| Crystal | Symmetry | System | Theory | EA [eV] |
|---|---|---|---|---|
| CaLa$_2$Se$_4$ | #122 | (101) face, outermost layer a half-occupied layer of La, subsurface Se and Ca, from the bulk band edges | HSE | 2.03 |
| Zn$_4$O$_3$S | #121 | (102) face, outermost layer Zn, subsurface Zn$_2$O$_3$S, from the bulk band edges | r²SCAN | 4.91 |
| Cs$_2$AgSbCl$_6$ double perovskite | - | (110) face, outermost layer a half-occupied layer of Cl, subsurface Cs$_2$AgSbCl$_2$, from the bulk band edges | HSE | 3.97 |
| α-quartz-type GaAsO$_4$ | #152 | (01$\bar{1}$2) face, outermost layer O, subsurface O, from the bulk band edges | r²SCAN | 4.58 |
| TaMoO4 | Cmmm | (111) surface, ending in 2 O over TaMo, from the bulk band edges | r2SCAN+U | 4.07 |
| Mg$_2$Sn$_2$AsP$_3$ | #5 | (100) face, outermost layer a half-occupied layer of P, subsurface MgSn, from the bulk band edges | r2SCAN+rVV10 | 4.02 |
| chalcopyrite CuGaS2 | I-42d | (101) surface, ending in Cu over S and Cu, from the bulk band edges | r²SCAN | 3.96 |
| MgGa$_2$F$_6$ | #15 | (010) face, outermost layer 2 F, subsurface 2 F and Mg, from the bulk band edges | r²SCAN | 3.43 |
| Ba$_3$P$_2$ | #206 | (110) face, outermost layer P, subsurface 2 Ba, from the bulk band edges | r2SCAN+rVV10 | 1.88 |
| C$_4$H$_8$Li$_2$O$_8$ | #2 | (010) face, outermost layer a half-occupied layer of H, subsurface a half-occupied layer of Li, O, a half-occupied layer of H and O, from the bulk band edges | HSE | 0.12 |
| Li$_2$CaGeO$_4$ | #121 | (101) face, outermost layer a half-occupied layer of Ca, subsurface O, from the bulk band edges | HSE | -0.21 |
| Cu$_2$GaAlTe$_4$ | #82 | (001) face, outermost layer Cu (out of CuGa), subsurface 2 Te, from the bulk band edges | HSE | 4.48 |
| Sr$_4$PtZr$_3$O$_{12}$ | #2 | (001) face, outermost layer 2 O, subsurface 2 Zr, from the bulk band edges | HSE | 2.33 |
| stannite Cu$_2$CdGeSe$_4$ | #121 | (001) face, outermost layer a half-occupied layer of Cu, subsurface 2 Se, from the bulk band edges | HSE | 4.42 |
| Zn$_2$TeSe | #8 | (010) face, outermost layer Zn$_2$TeSe, subsurface Zn$_2$TeSe, from the bulk band edges | HSE | 3.66 |
| C$_8$H$_4$O$_4$Sn | #5 | (20$\bar{1}$) face, outermost layer H (out of HC), subsurface HO (out of HCO), C, C (out of HCO), C (out of HC) and C, from the bulk band edges | r2SCAN+rVV10 | 3.62 |